First-principles data

An O atom (bonded to 4 Zn; 3.87 Å from the defect) at interstitial H (charge +1; as a hydroxyl; nearest metals Zn at 2.3 Å, Zn at 2.3 Å, Zn at 2.4 Å, Zn at 2.6 Å and Zn at 2.9 Å) in non-crystalline Ga-Zn oxide of metal composition Ga:Zn = 1:5 was studied in HSE06 on r2SCAN geometries (remark: such values missed their lab check; a learned potential made the glass), where its quadrupole coupling C_Q of ¹⁷O equals -1.87 MHz.
Within r2SCAN meta-GGA, an O atom (bonded to 4 In at 2.07 to 2.36 Å) in a-In–Ga–Zn–O with cation ratio In:Ga:Zn = 4:1:1 (defect-free quenched configuration #5) (remark: such values missed their lab check; a learned potential made the glass) is found to have a quadrupole coupling C_Q of ¹⁷O of 2.83 MHz and a field-gradient asymmetry η of 0.87.
Within r2SCAN meta-GGA, an O atom (bonded to 3 Ga; 3.51 Å from the defect) at interstitial H (charge +1; as a hydroxyl; nearest metals Ga at 2.4 Å, Ga at 2.5 Å, Ga at 2.7 Å, Ga at 2.7 Å and In at 3.5 Å) in non-crystalline In-Ga oxide of metal composition In:Ga = 1:5 (remark: such values missed their lab check; a learned potential made the glass; includes a lasting rearrangement of the glass) is found to have a quadrupole coupling C_Q of ¹⁷O of 5.04 MHz and a field-gradient asymmetry η of 0.76.
Within r2SCAN meta-GGA, an O atom (bonded to 3 Ga and 1 Zn at 1.84 to 2.50 Å) in amorphous Ga-Zn oxide (Ga:Zn = 2:1) (defect-free, quenched sample 5) (remark: such values missed their lab check; a learned potential made the glass) is found to have a quadrupole coupling C_Q of ¹⁷O of 4.91 MHz and a field-gradient asymmetry η of 0.62.
An O atom (bonded to 2 In and 1 Ga; 3.55 Å from the defect) at an O vacancy holding one H (charge +1; as H on metal; the missing O was bonded to 2 In and 2 Ga; nearest metals Ga at 1.9 Å, Ga at 2.2 Å, In at 2.4 Å, In at 2.4 Å and Zn at 3.5 Å) in a-In–Ga–Zn–O with cation ratio In:Ga:Zn = 2:3:1 was studied in r2SCAN meta-GGA (remark: such values missed their lab check; a learned potential made the glass), where its quadrupole coupling C_Q of ¹⁷O equals 4.55 MHz and its field-gradient asymmetry η equals 0.31.
Within r2SCAN meta-GGA, an O atom (neighbours Ga at 1.93 Å (which has 5 O), Ga at 1.95 Å (4 O), Zn at 2.01 Å (4 O), Zn at 2.22 Å (4 O); 2.64 Å from the defect) at an O vacancy (charge 0; the missing O was bonded to 1 Ga and 3 Zn; nearest metals Zn at 1.4 Å, Zn at 1.8 Å, Zn at 2.1 Å, Ga at 2.2 Å and Ga at 3.5 Å) in non-crystalline Ga-Zn oxide of metal composition Ga:Zn = 1:1 (remark: such values missed their lab check; a learned potential made the glass) is found to have a quadrupole coupling C_Q of ¹⁷O of -2.37 MHz and a field-gradient asymmetry η of 0.66.
An O atom (bonded to 2 Ga and 1 Zn; 3.64 Å from the defect) at interstitial H (charge -1; as H on metal; nearest metals Zn at 1.6 Å, In at 1.9 Å, Zn at 2.4 Å, Zn at 2.5 Å and Ga at 2.9 Å) in a-In–Ga–Zn–O with cation ratio In:Ga:Zn = 2:1:3 was studied in LAK on r2SCAN geometries (remark: such values missed their lab check; a learned potential made the glass; usually not the lowest form at this charge), where its quadrupole coupling C_Q of ¹⁷O equals 4.94 MHz.
Within HSE06 on r2SCAN geometries, an O atom (bonded to 1 In and 2 Ga; 3.43 Å from the defect) at interstitial H (charge -1; as H on metal; nearest metals In at 1.9 Å, In at 2.1 Å, Ga at 2.8 Å, In at 3.0 Å and Ga at 3.0 Å) in a-In–Ga–Zn–O with cation ratio In:Ga:Zn = 1:4:1 (remark: such values missed their lab check; a learned potential made the glass; usually not the lowest form at this charge) is found to have a quadrupole coupling C_Q of ¹⁷O of 5.28 MHz.
An O atom (bonded to 3 Ga; 3.18 Å from the defect) at an O vacancy (charge +2; the missing O was bonded to 3 Ga; nearest metals Ga at 1.8 Å, Ga at 2.4 Å, Ga at 2.6 Å, Ga at 2.9 Å and Ga at 3.3 Å) in amorphous Ga-Zn oxide (Ga:Zn = 5:1) was studied in r2SCAN meta-GGA (remark: such values missed their lab check; a learned potential made the glass; includes a lasting rearrangement of the glass), where its quadrupole coupling C_Q of ¹⁷O equals 5.82 MHz and its field-gradient asymmetry η equals 0.16.
An O atom (bonded to 3 In; 2.61 Å from the defect) at an O vacancy with one H 4.1 Å away (charge -1; as H on metal; the missing O was bonded to 1 In and 2 Ga; the metals nearest to the vacant site are In at 1.6 Å, In at 1.6 Å, In at 2.9 Å, In at 3.2 Å and Ga at 3.5 Å) in non-crystalline In-Ga oxide of metal composition In:Ga = 2:1 was studied in HSE06 on r2SCAN geometries (remark: such values missed their lab check; a learned potential made the glass; metals trap two of the electrons, and in HSE06 such forms are almost never as stable as charge +1), where its quadrupole coupling C_Q of ¹⁷O equals 4.54 MHz.
An O atom (bonded to 3 In and 1 Zn; 2.61 Å from the defect) at an O vacancy (charge +2; the missing O was bonded to 2 In and 1 Ga; nearest metals Ga at 2.1 Å, In at 2.3 Å, In at 3.2 Å, In at 3.2 Å and Zn at 4.0 Å) in low-density a-InGaZnO4 model with ρ = 4.75 g·cm⁻³ was studied in r2SCAN meta-GGA (remark: such values missed their lab check; a learned potential made the glass; includes a lasting rearrangement of the glass), where its quadrupole coupling C_Q of ¹⁷O equals -3.16 MHz and its field-gradient asymmetry η equals 0.53.
Within HSE06 on r2SCAN geometries, an O atom (bonded to 1 In, 1 Ga and 2 Zn; 3.30 Å from the defect) at an O vacancy holding one H (charge +1; as H on metal; the missing O was bonded to 1 Ga and 3 Zn; nearest metals Zn at 1.8 Å, Zn at 1.8 Å, Zn at 2.2 Å, Ga at 2.7 Å and Zn at 3.3 Å) in amorphous In-Ga-Zn oxide (In:Ga:Zn = 1:1:2) (remark: such values missed their lab check; a learned potential made the glass) is found to have a quadrupole coupling C_Q of ¹⁷O of 2.92 MHz.
An O atom (bonded to 3 In; 2.65 Å from the defect) at an O vacancy with one H 2.5 Å away (charge -1; as H on metal; the missing O was bonded to 3 In; the metals nearest to the vacant site are In at 1.7 Å, In at 2.0 Å, In at 2.5 Å, In at 3.3 Å and In at 4.0 Å) in glassy In2O3 was studied in HSE06 on r2SCAN geometries (remark: such values missed their lab check; a learned potential made the glass; it may ionize in a larger cell; metals trap two of the electrons, and in HSE06 such forms are almost never as stable as charge +1), where its quadrupole coupling C_Q of ¹⁷O equals 5.58 MHz.
An O atom (bonded to 4 In; 3.97 Å from the defect) at interstitial H (charge -1; as a hydroxyl; nearest metals Zn at 2.5 Å, In at 2.7 Å, In at 2.9 Å, In at 2.9 Å and In at 3.1 Å) in non-crystalline In-Zn oxide of metal composition In:Zn = 5:1 was studied in HSE06 on r2SCAN geometries (remark: such values missed their lab check; a learned potential made the glass; it may ionize in a larger cell; metals trap two of the electrons, and in HSE06 such forms are almost never as stable as charge +1; includes a lasting rearrangement of the glass), where its quadrupole coupling C_Q of ¹⁷O equals 3.13 MHz.
An O atom (of a hydroxyl; neighbours Zn at 2.11 Å (which has 5 O), In at 2.15 Å (5 O); H at 0.968 Å; 0.97 Å from the defect) at interstitial H (charge -1; as a hydroxyl; nearest metals In at 2.7 Å, Zn at 2.7 Å, Ga at 2.8 Å, Zn at 2.8 Å and Zn at 3.3 Å) in a-In–Ga–Zn–O with cation ratio In:Ga:Zn = 5:1:6 was studied in r2SCAN meta-GGA (remark: such values missed their lab check; a learned potential made the glass; it may ionize in a larger cell; metals trap two of the electrons, and in HSE06 such forms are almost never as stable as charge +1), where its quadrupole coupling C_Q of ¹⁷O equals -6.43 MHz and its field-gradient asymmetry η equals 0.40.
An O atom (bonded to 1 In and 2 Ga; 2.51 Å from the defect) at an O vacancy (charge +2; the missing O was bonded to 1 In and 2 Ga; nearest metals Ga at 1.7 Å, Ga at 2.0 Å, In at 2.5 Å, Ga at 3.0 Å and Ga at 3.0 Å) in non-crystalline In-Ga oxide of metal composition In:Ga = 1:2 was studied in LAK on r2SCAN geometries (remark: such values missed their lab check; a learned potential made the glass), where its quadrupole coupling C_Q of ¹⁷O equals 4.51 MHz.
An O atom (bonded to 1 Ga and 2 Zn; to 1 Ga and 3 Zn without the defect; 2.49 Å from the defect) at an O vacancy (charge +2; the missing O was bonded to 1 Ga and 3 Zn; nearest metals Zn at 2.0 Å, Zn at 2.5 Å, Zn at 2.8 Å, Zn at 2.8 Å and Ga at 3.0 Å) in amorphous In-Ga-Zn oxide (In:Ga:Zn = 1:3:6) was studied in HSE06 on r2SCAN geometries (remark: such values missed their lab check; a learned potential made the glass; includes a lasting rearrangement of the glass), where its quadrupole coupling C_Q of ¹⁷O equals 4.21 MHz.
An O atom (bonded to 1 In, 1 Ga and 1 Zn; 3.24 Å from the defect) at an O vacancy holding two H (charge +2; as one H on metal and a hydroxyl; the missing O was bonded to 1 In, 1 Ga and 2 Zn; nearest metals Ga at 1.9 Å, Zn at 2.0 Å, In at 2.6 Å, Ga at 3.3 Å and Zn at 3.5 Å) in a-In–Ga–Zn–O with cation ratio In:Ga:Zn = 1:1:4 was studied in HSE06 on r2SCAN geometries (remark: such values missed their lab check; a learned potential made the glass; the structure isn't a minimum in HSE06), where its quadrupole coupling C_Q of ¹⁷O equals 5.13 MHz.
Within r2SCAN meta-GGA, an O atom (bonded to 1 In and 3 Zn at 1.94 to 2.17 Å) in non-crystalline In-Zn oxide of metal composition In:Zn = 1:5 (defect-free quenched configuration #4) (remark: such values missed their lab check; a learned potential made the glass; the sign means little, as η is near 1) is found to have a quadrupole coupling C_Q of ¹⁷O of 2.61 MHz and a field-gradient asymmetry η of 0.92.
Within r2SCAN meta-GGA, an O atom (bonded to 3 Ga; 3.47 Å from the defect) at an O vacancy holding one H (charge +1; as H on metal; the missing O was bonded to 3 Ga; nearest metals Ga at 1.8 Å, Ga at 2.1 Å, Ga at 2.4 Å, Ga at 3.2 Å and Ga at 3.5 Å) in amorphous Ga2O3 (remark: such values missed their lab check; a learned potential made the glass) is found to have a quadrupole coupling C_Q of ¹⁷O of 4.66 MHz and a field-gradient asymmetry η of 0.42.
An O atom (bonded to 2 Ga and 1 Zn; 3.80 Å from the defect) at interstitial H (charge -1; as a hydroxyl; nearest metals Zn at 2.4 Å, Zn at 2.6 Å, Zn at 2.6 Å, Zn at 2.6 Å and Zn at 2.7 Å) in non-crystalline Ga-Zn oxide of metal composition Ga:Zn = 1:2 was studied in HSE06 on r2SCAN geometries (remark: such values missed their lab check; a learned potential made the glass; metals trap two of the electrons, and in HSE06 such forms are almost never as stable as charge +1; includes a lasting rearrangement of the glass), where its quadrupole coupling C_Q of ¹⁷O equals 4.92 MHz.
An O atom (neighbours Zn at 1.84 Å (which has 3 O), Zn at 1.94 Å (4 O), Zn at 1.96 Å (4 O), Zn at 2.24 Å (4 O); 3.4 Å from the defect) at an O vacancy holding one H (charge +1; as H on metal; the missing O was bonded to 4 Zn; nearest metals Zn at 1.9 Å, Zn at 2.0 Å, Zn at 2.1 Å, Zn at 2.7 Å and Zn at 3.4 Å) in non-crystalline In-Zn oxide of metal composition In:Zn = 1:3 was studied in LAK on r2SCAN geometries (remark: such values missed their lab check; a learned potential made the glass), where its quadrupole coupling C_Q of ¹⁷O equals 2.87 MHz and its field-gradient asymmetry η equals 0.39.
Within r2SCAN meta-GGA, an O atom (bonded to 2 In, 1 Ga and 1 Zn; 2.88 Å from the defect) at an O vacancy holding one H (charge -1; as H on metal; the missing O was bonded to 2 In and 2 Zn; nearest metals In at 2.0 Å, Zn at 2.0 Å, In at 2.1 Å, Zn at 2.3 Å and Ga at 3.4 Å) in amorphous In-Ga-Zn oxide (In:Ga:Zn = 2:1:2) (remark: such values missed their lab check; a learned potential made the glass; it may ionize in a larger cell; metals trap two of the electrons, and in HSE06 such forms are almost never as stable as charge +1) is found to have a quadrupole coupling C_Q of ¹⁷O of 2.94 MHz and a field-gradient asymmetry η of 0.58.
An O atom (bonded to 3 In and 1 Zn at 2.09 to 2.19 Å) in a-In–Ga–Zn–O with cation ratio In:Ga:Zn = 3:2:1 (defect-free quenched configuration #4) was studied in HSE06 on r2SCAN geometries (remark: such values missed their lab check; a learned potential made the glass), where its quadrupole coupling C_Q of ¹⁷O equals -2.79 MHz.